Calculated properties

formula  space group  method  result
trigonal Sc3I7Br  P3m1, #156  r2SCAN+rVV10  transport spin polarization 100 %
monoclinic Mg16GaAl12  Cm, #8  r2SCAN meta-GGA  distance between nearest aluminum atoms 2.67 Å; shortest Ga–Al distance 2.73 Å; shortest Mg–Al distance 2.84 Å; shortest Mg–Ga distance 2.98 Å; distance between nearest magnesium atoms 3.01 Å
monoclinic RbMnPO4  P21, #4  HSE06 hybrid DFT  calculated smallest direct gap 4.54 eV
monoclinic CaNi3As2  C2/m, #12  r2SCAN meta-GGA  bare intraband plasma frequency ħω_p 2.94 eV; lowest principal unscreened plasma frequency 2.46 eV; lowest plasmon energy ħω_pl 16.74 eV; Q_LSP (−ε′/ε″) at 633 nm 0.10; solar-weighted absorptance of an optically thick sample 45 %; visible transmittance T_vis at a film thickness of 10 nm 37 %